HfTiGeSi3 (space group C2); DFT (r2SCAN); volume per atom: 15.5 Å3/atom
trigonal Sn$_{3}$C$_{2}$Ge (space group No. 156), (11-20) slab, slab thickness = 7.5 Å; DFT (PBEsol); E$_{vac}$ − E$_{CBM}$: 4.19 eV
trigonal Ga$_{3}$PAs$_{2}$ (space group No. 156), Zn-on-Ga substitution (next to 3 As and 1 P), 1 out of 12; PET-OMat-S (machine-learned potential); substitution energy E$_{sub}$: 0.52 eV
ordered HfS0.5Se0.5Te (space group Cm); PET-OMat-S (machine-learned potential) (remark: doubtful: it includes the strain energy of another functional's geometry); formation energy per atom: -1.12 eV atom⁻¹
Sb2SeTe2 (space group R3m), sheet, 2 layers; PBE+D3(BJ) (remark: doubtful); E$_{vac}$ − E$_{CBM}$: 4.07 eV
Janus SnSSe (space group No. 156); SevenNet-l3i5+D3(BJ) (machine-learned potential); volume per atom: 24.5 Å3/atom
gamma-GaSe (space group R3m), sheet, 2 layers; PBE0@PBE; IP: 6.21 eV; vs observed: GaSe (phase not stated): ionisation energy = 5.4 eV
sinoite (Si$_{2}$N$_{2}$O), (110) slab, slab thickness = 9.4 Å; PBE+D3; theoretical direct band gap: 3.880 eV
monoclinic SnGeBi$_{4}$Se$_{8}$ (space group No. 8); DFT (LDA) (remark: doubtful: it includes the strain energy of another functional's geometry); formation energy per atom: -0.37 eV atom⁻¹
tetragonal InH$_{2}$F (space group No. 123); DFT (LDA); N(E) within ~0.4 eV of E$_{F}$: 0.070 states/eV per atom
tetragonal Ge$_{2}$Si$_{5}$C (space group No. 82); HSE06@PBE; theoretical direct band gap: 0.839 eV
Na3As-type Na$_{3}$Sb, (0001) slab, slab thickness = 14.3 Å; PBE+D3(BJ); theoretical direct band gap: 0.585 eV; vs observed: Na3Sb (hexagonal, P63/mmc): band gap = 1.1 eV (n-type photocathode)